Simulation summary

We ran DD-r2SCANH on BiSb3S2Se4 (space group Pm, no. 6) and found that its theoretical band gap is 0.9 eV.
When a two-dimensional crystal of BaSeS (space group Cmcm, no. 63) (1 layer) is calculated with rVV10, the theoretical band gap is 1.5 eV.
We ran r2SCAN+D4 on LiCaGaN2 (space group P21/c, no. 14) and found that its theoretical band gap is 2.9 eV.
When Rb3RhCl6 (space group P-3m1, no. 164) is calculated with MN15, the theoretical band gap is 5.8 eV.
When the (001) face of Cr4SnS8 (space group F-43m, no. 216) (10.0 Å film) is calculated with HSEsol, the theoretical band gap is 0.7 eV.
When a film, in (010) orientation, of Ba3IrO6 (about 12 Å thick (on the ordered crystal's own axes)) is calculated with HSE (remark: not the ground state; doubtful), the theoretical band gap is 1.4 eV.
When the (11-20) face of Sr2NiCuP2 (space group P-6m2, no. 187) (4.0 Å film) is calculated with AM05, the theoretical band gap is 0.0 eV.
When a two-dimensional crystal of ZrTaSn2Se8 (space group P2/m, no. 10) (2 layers) is calculated with HSE12, the theoretical band gap is 0.0 eV.
When the (10-10) face of ZrPd2Sb (space group P63/mmc, no. 194) (3.8 Å film) is calculated with BEEF-vdW, the theoretical band gap is 0.0 eV.
We ran HSEsol on the (10-11) face of SnGe (space group P63/mmc, no. 194) (10.9 Å film, hydrogen-capped) and found that its theoretical band gap is 1.1 eV.
We ran HSE on the (110) face of Zr4FeCu3 (space group P4/mmm, no. 123) (11.3 Å film) and found that its theoretical band gap is 0.0 eV.
When the (101) face of IrCoGe4 (space group P4/mmm, no. 123) (13.3 Å film) is calculated with GGA-PBEsol, the theoretical band gap is 0.0 eV.